DFT results

DFT (PBEsol) gives Cs2HfI6 [Fm-3m] (+3% biaxial strain in the (110) plane) a calculated density of 5.005 g/cm³, a ⟨dNN⟩ of 3.097 angstrom, a shortest Hf–X distance (X in the first shell) of 2.830 angstrom, a longest center-to-vertex distance in the Hf coordination polyhedron of 2.842 angstrom and a lattice strain Δd/d0 of the (110) planes of -1.395 %. DFT (PBE) predicts that monoclinic GeO₄Si [P2₁] has a calculated density of 2.946 g/cm³, a ⟨dNN⟩ of 1.673 angstrom, a unit-cell edge length a of 5.079 angstrom, a b-axis length of 5.116 angstrom, a unit cell dimension c of 7.144 angstrom and a conventional unit-cell parameter β of 90.28 deg. In experiments on NbO2 (P42/mnm), the density is 5.9 g/cm³ (rutile type) and a = 4.82, c = 2.98 Å (C4 (rutile type)). DFT (PBE) predicts that rutile NbO₂ [P4₂/mnm] has a calculated density of 5.779 g/cm³, a ⟨dNN⟩ of 2.028 angstrom, a unit-cell edge length a of 4.961 angstrom, a unit cell dimension c of 2.916 angstrom and an average distance from the Nb site to its 6 nearest neighbors of 2.061 angstrom. rev-vdW-DF2 predicts that TiSnS4 [C2/m] has a calculated density of 3.871 g/cm³, a ⟨dNN⟩ of 2.478 angstrom, a unit-cell edge length a of 12.88 angstrom, a b-axis length of 3.544 angstrom, a unit cell dimension c of 6.282 angstrom and a conventional unit-cell parameter β of 118.1 deg. DFT (PBEsol) predicts that tetragonal MoN₂V [P4/mmm] has a calculated density of 7.845 g/cm³, a ⟨dNN⟩ of 2.099 angstrom, a unit-cell edge length a of 2.968 angstrom, a unit cell dimension c of 4.202 angstrom and an average distance from the Mo site to its 6 nearest neighbors of 2.100 angstrom. In experiments on Se (P3121), the density is 4.8 g/cm³ (hexagonal, 300 K) and a = 4.364, c = 4.959 Å (metallic, hexagonal A8, 298 K). DFT (PBE) predicts that trigonal Se [P3121] has a calculated density of 4.528 g/cm³, a ⟨dNN⟩ of 2.406 angstrom, a unit cell dimension c of 5.055 angstrom and an average distance from the Se site to its 2 nearest neighbors of 2.406 angstrom. DFT (PBEsol) predicts that hexagonal Al₂Bi₃In [P6/mmm] has a calculated density of 8.260 g/cm³, a ⟨dNN⟩ of 3.009 angstrom, a unit-cell edge length a of 5.541 angstrom, a unit cell dimension c of 6.017 angstrom and an average distance from the Al site to its 14 nearest neighbors of 3.683 angstrom. DFT (PBE) predicts that KCuPbN2 [P-4m2] has a calculated density of 5.564 g/cm³, a ⟨dNN⟩ of 2.402 angstrom, a unit-cell edge length a of 3.961 angstrom, a unit cell dimension c of 6.426 angstrom and an average distance from the Cu site to its 4 nearest neighbors of 2.287 angstrom. DFT (PBEsol) gives BaCaNb2O6 [P4/mmm] a calculated density of 5.823 g/cm³, a ⟨dNN⟩ of 2.167 angstrom, a unit-cell edge length a of 4.032 angstrom, a unit cell dimension c of 8.054 angstrom and an average distance from the Ba site to its 12 nearest neighbors of 2.891 angstrom. DFT (PBEsol) predicts that tetragonal BaIrMgO₄ [I4mm] has a calculated density of 7.550 g/cm³, a ⟨dNN⟩ of 2.043 angstrom, a unit-cell edge length a of 3.893 angstrom, a unit cell dimension c of 12.13 angstrom and an average distance from the Mg site to its 9 nearest neighbors of 2.550 angstrom. DFT (PBE) gives Ga2AlP3 [P3m1] a calculated density of 3.440 g/cm³, a ⟨dNN⟩ of 2.382 angstrom, a unit-cell edge length a of 3.894 angstrom, a unit cell dimension c of 9.535 angstrom and an average distance from the P site to its 4 nearest neighbors of 2.384 angstrom. PBE+D3(BJ) gives monoclinic I₄MgZn [P2/m] a calculated density of 5.096 g/cm³, a ⟨dNN⟩ of 2.864 angstrom, a unit-cell edge length a of 6.764 angstrom, a b-axis length of 4.069 angstrom, a unit cell dimension c of 7.070 angstrom and a conventional unit-cell parameter β of 90.11 deg. As measured, Hf3N4 (cubic (c-Hf3N4), I-43d) has a density of 13.06 g/cm³. DFT (PBEsol) gives Hf3N4 [Fd-3m] a calculated density of 10.84 g/cm³, a ⟨dNN⟩ of 2.099 angstrom, a unit-cell edge length a of 8.984 angstrom and an avg. 1NN shell distance (Hf site) of 2.150 angstrom. DFT (PBEsol) gives MnFeIrNi5 [Pmm2] a calculated density of 11.04 g/cm³, a ⟨dNN⟩ of 2.473 angstrom, a unit-cell edge length a of 3.548 angstrom, a b-axis length of 3.592 angstrom, a unit cell dimension c of 7.039 angstrom and an average distance from the Ir site to its 12 nearest neighbors of 2.537 angstrom. DFT (PBEsol) gives BaPbHf2O6 [Amm2] a calculated density of 9.357 g/cm³, a ⟨dNN⟩ of 2.160 angstrom, a unit-cell edge length a of 8.254 angstrom, a b-axis length of 5.830 angstrom, a unit cell dimension c of 5.882 angstrom and an average distance from the Hf site to its 6 nearest neighbors of 2.072 angstrom. DFT (r2SCAN) gives monoclinic Al₂AuGaSb₄ [Cm] a calculated density of 5.726 g/cm³, a ⟨dNN⟩ of 2.653 angstrom, a unit-cell edge length a of 14.64 angstrom, a b-axis length of 4.323 angstrom, a unit cell dimension c of 7.531 angstrom and a conventional unit-cell parameter β of 100.6 deg.